Calculated properties

BrCl₂Cs (space group P6₃/mmc, No. 194) / DFT-PBEsol / calculated lowest direct bandgap: 2.575 eV
CS₂ (space group P4₂/mnm, No. 136), pressure: 0.5 GPa / r²SCAN+rVV10 / calculated lowest direct bandgap: 2.961 eV
AlHS (space group P1, No. 1) / DD-PBE0 / calculated lowest direct bandgap: 4.066 eV
ZrTiSnS6 (space group P3m1) / optPBE-vdW / calculated lowest direct bandgap: 0.583 eV
CdCu₂In₂Se₅ (space group Cm, No. 8), (001) biaxial strain, ε = -0.8% / PBE0 / calculated lowest direct bandgap: 1.234 eV
Ge₄SeTe₃ (space group Pmc2₁, No. 26) / GW (G₀W₀@r²SCAN) / calculated lowest direct bandgap: 0.640 eV
Pb3STe2 (space group P-3m1) / HISS / calculated lowest direct bandgap: 1.182 eV
HgSe₂TeZn₂ (space group Cm, No. 8) / hybrid DFT (HSE06) / calculated lowest direct bandgap: 1.183 eV
C18H10Br2N2O4 (space group P21/c), at 0.5 GPa / HSE06+D3(BJ) / calculated lowest direct bandgap: 2.367 eV
K₂S₇SeSn₄ (space group P1, No. 1), (010) biaxial strain, ε = +3% / revPBE0 / calculated lowest direct bandgap: 3.557 eV
C₆F₁₅P (space group R3̄, No. 148), pressure: 6 GPa / HSE06+D3 / calculated lowest direct bandgap: 6.155 eV
In5Ga2AlN8 (space group P3m1), +1.12% shear strain between [1-100] and [11-20] / hybrid DFT (HSE06) / calculated lowest direct bandgap: 1.254 eV / strain energy per atom: 0.395 meV per atom / shear stress τ: 0.812 GPa
Al₂HgPo₄ (space group I4̄, No. 82), (001) biaxial strain, ε = +2% / HSE12s / calculated lowest direct bandgap: 0.844 eV
In₂STe (space group Ima2, No. 46) / hybrid DFT (HSE06) / calculated lowest direct bandgap: 0.372 eV
ClHOSr (space group C2/m, No. 12) / PBE0-1/3 / calculated lowest direct bandgap: 7.941 eV
C2H4S2 (space group Pna21) / HSE06+D3 / calculated lowest direct bandgap: 3.297 eV
Cu4ZrSnS6 (space group Cm) / hybrid DFT (HSE06) / calculated lowest direct bandgap: 1.051 eV
Au₂CaS₄Si (space group I222, No. 23), cell parameters taken from SrAu₂SiS₄ / hybrid DFT (HSE06) / calculated lowest direct bandgap: 2.701 eV
CCuNO (space group Cm, No. 8) / r²SCAN+rVV10 / calculated lowest direct bandgap: 2.821 eV
F₃In (space group Pm3̄m, No. 221), cell parameters taken from ScF₃ / PBE0 / calculated lowest direct bandgap: 8.530 eV; vs observed: unstrained F3In (R-3c): band gap 8.2 eV
Rb3KCu2Sb2 (space group Pm) / hybrid DFT (HSE06) / calculated lowest direct bandgap: 1.852 eV
CO₂ (space group P4₂/mnm, No. 136) / DFT (LDA) / calculated lowest direct bandgap: 6.823 eV
C₂H₅NO₂ (space group P2₁, No. 4), pressure: 4 GPa / revM06 / calculated lowest direct bandgap: 9.139 eV
Mg₂PbSeTe₄Zn₂ (space group Cm, No. 8) / hybrid DFT (HSE06) / calculated lowest direct bandgap: 2.080 eV
HfN₂O₈Pb (space group P3̄, No. 147) / DFT-PBEsol / calculated lowest direct bandgap: 3.857 eV
AlH₅Na₂ (space group P4/mmm, No. 123), (110) biaxial strain, ε = +2.4% / DD-PBE0 / calculated lowest direct bandgap: 4.596 eV / median ħω of optical transitions: 9.543 eV
B₂Ga₂N₅Sc (space group R3m, No. 160) / DFT-PBEsol / calculated lowest direct bandgap: 2.436 eV
BaCaCdSb₂ (space group Cmc2₁, No. 36), uniaxial [100] strain of +1% / M11 / calculated lowest direct bandgap: 5.383 eV
BrLaO₂Sn (space group I4mm, No. 107) / revTPSS / calculated lowest direct bandgap: 2.716 eV
InPt₂SbTi₂ (space group I4̄2d, No. 122), (001) biaxial strain, ε = -1.2% / hybrid DFT (HSE06) / calculated lowest direct bandgap: 1.317 eV / strain energy per atom: 4.008 meV per atom / ⟨σ∥⟩ (tension positive): -2.609 GPa
As₂Ni₄Sb₂Zr₃ (space group I4̄2m, No. 121) / AM05 / calculated lowest direct bandgap: 0.898 eV
Ge5S2Se2Te (space group C2/m) / SCAN+rVV10 / calculated lowest direct bandgap: 0.235 eV